SiBr3N(CH3)2/C49-TiSi2(021) (Si-terminated, a < c < b) was studied in rev-vdW-DF2, where its ZPE change on adsorption equals 0.02 eV, its net charge of the adsorbed species by Bader analysis equals -0.01 e, its adsorption-induced work function change at a coverage of one adsorbate per 1.36 nm² equals -0.32 eV and its largest harmonic frequency of the adsorbed species equals 3031 cm-1.
MoCl5 on the Mo/Si-terminated (110) surface of tetragonal MoSi2 was studied in rev-vdW-DF2, where its ZPE change on adsorption equals 0.03 eV, its net charge of the adsorbed species by Bader analysis equals -1.35 e, its adsorption-induced work function change at a coverage of one adsorbate per 1.25 nm² equals 1.37 eV and its largest harmonic frequency of the adsorbed species equals 343 cm-1.
Within rev-vdW-DF2, Al(C2H5)2(dmap) adsorbed on Al/Ni-terminated NiAl(110) (dmap: 1-dimethylamino-2-propoxide) is found to have a ZPE change on adsorption of 0 eV, a net charge of the adsorbed species by Bader analysis of -0.35 e, an adsorption-induced work function change at a coverage of one adsorbate per 1.64 nm² of -0.80 eV and a largest harmonic frequency of the adsorbed species of 3059 cm-1.
cyclo-[C(C(CH2)(CH3))CHCHC(CH3)CHCH] on Ru(10-15) was studied in rev-vdW-DF2, where its ZPE change on adsorption equals -0.04 eV, its net charge of the adsorbed species by Bader analysis equals -0.40 e, its adsorption-induced work function change at a coverage of one adsorbate per 1.69 nm² equals -0.64 eV and its largest harmonic frequency of the adsorbed species equals 3090 cm-1.
C2H2(ads) on Mo(321) was studied in rev-vdW-DF2, where its ZPE change on adsorption equals 0.06 eV, its net charge of the adsorbed species by Bader analysis equals -1.16 e, its adsorption-induced work function change at a coverage of one adsorbate per 1.11 nm² equals -0.18 eV and its largest harmonic frequency of the adsorbed species equals 2947 cm-1.
SiF2 adsorbed on Ni-terminated δ-Ni2Si(100) (axes b < a < c) was studied in rev-vdW-DF2, where its ZPE change on adsorption equals 0.05 eV, its net charge of the adsorbed species by Bader analysis equals 0.21 e, its adsorption-induced work function change at a coverage of one adsorbate per 1.05 nm² equals 0.63 eV and its largest harmonic frequency of the adsorbed species equals 833 cm-1.
Within rev-vdW-DF2, Al(CH3CH(CH2)CH3)2Cl adsorbed on Al/Co-terminated CoAl(110) (remark: some starts fell apart, so it may be short-lived) is found to have a ZPE change on adsorption of -0.08 eV, a net charge of the adsorbed species by Bader analysis of -0.06 e, an adsorption-induced work function change at a coverage of one adsorbate per 1.6 nm² of -0.25 eV and a largest harmonic frequency of the adsorbed species of 2993 cm-1.
EtCpH adsorbed on the Ir(211) surface (EtCpH: 1-ethylcyclopentadiene) was studied in rev-vdW-DF2, where its ZPE change on adsorption equals 0.02 eV, its net charge of the adsorbed species by Bader analysis equals -0.04 e, its adsorption-induced work function change at a coverage of one adsorbate per 1.09 nm² equals -0.98 eV and its largest harmonic frequency of the adsorbed species equals 3091 cm-1.
Within rev-vdW-DF2, SiCl2F2(ads) on IrSi(011) (b < a < c setting) with outermost Si layer is found to have a ZPE change on adsorption of 0.02 eV, a net charge of the adsorbed species by Bader analysis of -0.05 e, an adsorption-induced work function change at a coverage of one adsorbate per 1.57 nm² of 0.03 eV and a largest harmonic frequency of the adsorbed species of 939 cm-1.
Within rev-vdW-DF2, HBr adsorbed on Al/Sc-terminated Al3Sc(111) (remark: some starts fell apart, so it may be short-lived) is found to have a ZPE change on adsorption of 0.03 eV, a net charge of the adsorbed species by Bader analysis of -0.06 e, an adsorption-induced work function change at a coverage of one adsorbate per 1.16 nm² of -0.34 eV and a largest harmonic frequency of the adsorbed species of 2330 cm-1.
Al(CH3CH(CH2)CH3)Cl2 adsorbed on Al-terminated RuAl(100) was studied in rev-vdW-DF2, where its ZPE change on adsorption equals 0 eV, its net charge of the adsorbed species by Bader analysis equals -0.47 e, its adsorption-induced work function change at a coverage of one adsorbate per 1.07 nm² equals 0.52 eV and its largest harmonic frequency of the adsorbed species equals 2991 cm-1.
Within rev-vdW-DF2, BF3 adsorbed on Rh(211) is found to have a ZPE change on adsorption of 0.01 eV, a net charge of the adsorbed species by Bader analysis of -0.07 e, an adsorption-induced work function change at a coverage of one adsorbate per 1.07 nm² of -0.11 eV and a largest harmonic frequency of the adsorbed species of 1399 cm-1.
CH2CCH2(ads) on Cu(111) was studied in rev-vdW-DF2, where its ZPE change on adsorption equals 0.03 eV, its net charge of the adsorbed species by Bader analysis equals -0.48 e, its adsorption-induced work function change at a coverage of one adsorbate per 0.9 nm² equals -0.32 eV and its largest harmonic frequency of the adsorbed species equals 3044 cm-1.
Within rev-vdW-DF2, Al(C2H5)F2* on Al-terminated Al3Ti(110) is found to have a ZPE change on adsorption of 0 eV, a net charge of the adsorbed species by Bader analysis of -1.03 e, an adsorption-induced work function change at a coverage of one adsorbate per 1.4 nm² of 0.14 eV and a largest harmonic frequency of the adsorbed species of 2966 cm-1.
AlCp adsorbed on Al/Ir-terminated IrAl(110) was studied in rev-vdW-DF2, where its ZPE change on adsorption equals 0.05 eV, its net charge of the adsorbed species by Bader analysis equals 1.20 e, its adsorption-induced work function change at a coverage of one adsorbate per 1.02 nm² equals -0.83 eV and its largest harmonic frequency of the adsorbed species equals 3158 cm-1.
AlCl adsorbed on Ni(111) was studied in rev-vdW-DF2, where its ZPE change on adsorption equals 0.04 eV, its net charge of the adsorbed species by Bader analysis equals 1.00 e, its adsorption-induced work function change at a coverage of one adsorbate per 0.85 nm² equals 0.26 eV and its largest harmonic frequency of the adsorbed species equals 574 cm-1.
CH3CHCH2 adsorbed on Si-terminated t-WSi2(112) was studied in rev-vdW-DF2, where its ZPE change on adsorption equals 0.05 eV, its net charge of the adsorbed species by Bader analysis equals -1.15 e, its adsorption-induced work function change at a coverage of one adsorbate per 1.24 nm² equals -0.30 eV and its largest harmonic frequency of the adsorbed species equals 2990 cm-1.
Cu(acac)2 adsorbed on Al-terminated θ-CuAl2(001) (acac: acetylacetonate) was studied in rev-vdW-DF2 (remark: a bond is so stretched that an adsorbate may be little more than its pieces), where its ZPE change on adsorption equals -0.08 eV, its net charge of the adsorbed species by Bader analysis equals -3.52 e, its adsorption-induced work function change at a coverage of one adsorbate per 1.83 nm² equals -0.54 eV and its largest harmonic frequency of the adsorbed species equals 3099 cm-1.
Within rev-vdW-DF2, adsorbed CH3NH2 on Co/Si-terminated CoSi2(110) is found to have a ZPE change on adsorption of 0.09 eV, a net charge of the adsorbed species by Bader analysis of 0.12 e, an adsorption-induced work function change at a coverage of one adsorbate per 1.21 nm² of -0.81 eV and a largest harmonic frequency of the adsorbed species of 3395 cm-1.
SiH3N(CH3)2* on Si-terminated TaSi2(10-12) was studied in rev-vdW-DF2 (remark: some starts fell apart, so it may be short-lived), where its ZPE change on adsorption equals 0.03 eV, its net charge of the adsorbed species by Bader analysis equals -0.75 e, its adsorption-induced work function change at a coverage of one adsorbate per 1.53 nm² equals -0.80 eV and its largest harmonic frequency of the adsorbed species equals 3033 cm-1.
adsorbed SiH3N(CH3)2 on Co/Si-terminated CoSi(100) was studied in rev-vdW-DF2 (remark: some starts fell apart, so it may be short-lived), where its ZPE change on adsorption equals 0.03 eV, its net charge of the adsorbed species by Bader analysis equals -0.16 e, its adsorption-induced work function change at a coverage of one adsorbate per 1.17 nm² equals -0.69 eV and its largest harmonic frequency of the adsorbed species equals 3016 cm-1.
Within rev-vdW-DF2, SiH3N(C(CH3)(NCH3))(CH3) adsorbed on Ni/Si-terminated NiSi(010) (axes b < a < c) is found to have a ZPE change on adsorption of 0.02 eV, a net charge of the adsorbed species by Bader analysis of -0.28 e, an adsorption-induced work function change at a coverage of one adsorbate per 1.16 nm² of -1.64 eV and a largest harmonic frequency of the adsorbed species of 3070 cm-1.